Simulation summary

Q: What does SOGGA give for Pb8Sn2Se6Te3S (Pm, no. 6)?
A: The Pb4SnSe3Te2–Pb4SnSe3S2 mixing energy (R3m endmembers as reference) is 6.472 meV per atom.

Q: What does PBEsol give for Pb4SnSe3TeS (Pm, no. 6)?
A: The Pb4SnSe3Te2–Pb4SnSe3S2 mixing energy (R3m endmembers as reference) is 19.52 meV per atom.